Within CHGNet 0.3.0 (machine-learned potential), BaCoFeO$_8$P$_2$ (space group R3) is found to have a lowest optical phonon frequency at Γ (imaginary shown as negative) of 58.95 1/cm.

Nb5Au2 (space group I4/mmm) was studied in r2SCAN, where its N(E) within ~0.2 eV of E$_F$ equals 0.914 states/eV per atom.

Within SCAN, Bi$_4$SiTe$_7$ (space group P$\bar{3}$m1) ((0001) biaxial strain, ε$_∥$ = +1.5%, ε$_⊥$ = 0) is found to have a theoretical E$_g$ of 0.55 eV.

Al$_3$Co$_2$W$_3$ (space group P$\bar{6}$2m) (under biaxial strain of +1.2% in the (11$\bar{2}$0) plane) was studied in r2SCAN+SOC, where its N(E) within ~0.2 eV of E$_F$ equals 0.586 states/eV per atom, its energy difference ΔE with respect to the unstrained lattice equals 3.784 meV/atom and its average of the two in-plane principal stresses (tension taken as positive) equals 3.635 GPa.

K2MnGeF6 (space group R-3) (-2% biaxial strain in the (0001) plane) was studied in HSE06, where its theoretical E$_g$ equals 4.20 eV.

Hg$_3$MgS$_2$Se$_2$ (space group R3m) (under biaxial strain of -2% in the (0001) plane) was studied in LDA, where its energy difference ΔE with respect to the unstrained lattice equals 6.275 meV/atom and its average of the two in-plane principal stresses (tension taken as positive) equals -1.914 GPa.

Within r2SCAN, AlFe$_7$ (space group I4/mmm) (under biaxial strain of +2.4% in the (001) plane) is found to have a N(E) within ~0.2 eV of E$_F$ of 0.591 states/eV per atom, a spin polarization near the Fermi level of -42.16 %, a maximum spin magnetic moment on a single atom of 2.731 μ_B, an orbital moment m$_{orb}$ of the most strongly magnetic element of 0.044 μ_B, an energy difference ΔE with respect to the unstrained lattice of 9.626 meV/atom and an average of the two in-plane principal stresses (tension taken as positive) of 5.064 GPa.

Within vdW-DF2, Ca$_2$I$_6$LiNa (space group R3) is found to have a theoretical E$_g$ of 3.89 eV.

WTiS2Se2 (space group P-6m2) was studied in GFN1-xTB (tight binding) (remark: doubtful: it relaxed to a cell whose proportions differ from the given one's by over 8%), where its theoretical E$_g$ equals 0.00 eV.

Within LDA, CsMnOsO6 (space group P-31m) (remark: doubtful: it includes the strain energy of another functional's geometry) is found to have a formation energy from the elements of -1.70 eV atom⁻¹.

Cd$_2$SeTe (space group Amm2) was studied in rev-vdW-DF2, where its N(E) within ~0.2 eV of E$_F$ equals 0.258 states/eV per atom and its ⟨v$_F$⟩ equals 4.811 10⁵ m/s.

C$_4$Si$_3$ (space group C2/m) was studied in r2SCAN0, where its theoretical E$_g$ equals 2.48 eV.

Within optB88-vdW, F$_6$PdTa (space group Fm$\bar{3}$m) (at 4 gigapascals) (remark: doubtful: the average over energy may be far from the value at the Fermi level itself, and can even change the other way) is found to have a N(E) within ~0.2 eV of E$_F$ of 0.962 states/eV per atom.

Within r2SCAN, Ni5Ge (space group C2/m) (on the lattice of Pd5Ge) is found to have a nearest-neighbor distance averaged over all atoms of 2.463 Å and an average distance from the Ni site to its first coordination shell of 2.786 Å.

Within PBEsol, Cu$_2$InTe$_4$Y (space group P2/m) is found to have a formation energy from the elements of -0.47 eV atom⁻¹.

AgCo$_9$Sn$_2$ (space group P$\bar{3}$m1) was studied in PBEsol+DMFT, where its maximum long-time d-shell magnetic moment in the paramagnetic phase equals 1.740 μ_B and its largest instantaneous d-shell magnetic moment equals 1.912 μ_B.